DFT results

r2SCAN, for the best-conducting or the mean polarisation predicts that tetragonal Sr₃Fe₂Nb₄O₁₁ (P4/mmm) (wavelength: 633, thickness: 10) (remark: above a zero of ε1 at 1.47 eV that is too damped to count) has an E_pl of the lowest plasmon mode (best-conducting or average polarization) of 13.09 eV. r2SCAN+rVV10, for the best-conducting or the mean polarisation predicts that orthorhombic Ta₉As (Cmcm) (remark: above a zero of ε1 at 1.77 eV that is too damped to count) has an E_pl of the lowest plasmon mode (best-conducting or average polarization) of 21.71 eV. r2SCAN+D4, for the best-conducting or the mean polarisation gives tetragonal Y₅N₃F₄ (I4/mmm) an E_pl of the lowest plasmon mode (best-conducting or average polarization) of 2.19 eV. r2SCAN, for the best-conducting or the mean polarisation predicts that cubic SrPr₃Te₄ (Pm-3m) has an E_pl of the lowest plasmon mode (best-conducting or average polarization) of 1.92 eV. r2SCAN, for the best-conducting or the mean polarisation predicts that tetragonal HfNb₁₂O₂₉ (I-4m2) (wavelength: 633, thickness: 10) has an E_pl of the lowest plasmon mode (best-conducting or average polarization) of 1.85 eV. r2SCAN, for the best-conducting or the mean polarisation predicts that Nd14Cu2P6S7 (P63/mmc) has an E_pl of the lowest plasmon mode (best-conducting or average polarization) of 1.86 eV. r2SCAN, for the best-conducting or the mean polarisation gives orthorhombic perovskite SrNbO₃ an E_pl of the lowest plasmon mode (best-conducting or average polarization) of 2.22 eV. r2SCAN, for the best-conducting or the mean polarisation predicts that rhombohedral HfTaN₂ (R-3m) has an E_pl of the lowest plasmon mode (best-conducting or average polarization) of 4.14 eV.